{"formula": "1T-PtS2", "sg": "P-3m1", "xc": "LDA", "remark": "doubtful: it relaxed to a cell whose proportions differ from the given one's by over 8%", "Hill-averaged shear modulus GH [GPa]": 62.41, "polycrystalline Young's modulus (Hill) [GPa]": 150.8, "single-crystal elastic constant C11 [GPa]": 261.8, "single-crystal elastic constant C12 [GPa]": 80.56, "single-crystal elastic constant C13 [GPa]": 47.69, "single-crystal elastic constant C33 [GPa]": 70.92}
{"formula": "SrAuP", "sg": "#187", "xc": "PET-OMat-S (machine-learned potential)", "Hill-averaged shear modulus GH [GPa]": 30.12, "polycrystalline Young's modulus (Hill) [GPa]": 78.43, "single-crystal elastic constant C11 [GPa]": 130.9, "single-crystal elastic constant C12 [GPa]": 59.83, "single-crystal elastic constant C13 [GPa]": 37.53, "single-crystal elastic constant C33 [GPa]": 84.35}
{"formula": "Ti4NbN4", "sg": "#87", "xc": "PET-OMat-S (machine-learned potential)", "Hill-averaged shear modulus GH [GPa]": 131.9, "polycrystalline Young's modulus (Hill) [GPa]": 334.8, "single-crystal elastic constant C11 [GPa]": 451.9, "single-crystal elastic constant C12 [GPa]": 142.5, "single-crystal elastic constant C13 [GPa]": 138.9, "single-crystal elastic constant C33 [GPa]": 436.5}
{"formula": "Ta4WMo", "sg": "P4/mmm", "xc": "PET-MAD-S 1.6 (machine-learned potential)", "Hill-averaged shear modulus GH [GPa]": 67.32, "polycrystalline Young's modulus (Hill) [GPa]": 177.7, "single-crystal elastic constant C11 [GPa]": 248.4, "single-crystal elastic constant C12 [GPa]": 124.3, "single-crystal elastic constant C13 [GPa]": 125.8, "single-crystal elastic constant C33 [GPa]": 233.3}